1. orthorhombic CrCsMnN₄Sr (space group Pbcm): r2SCAN formation energy from the elements -0.68 eV atom⁻¹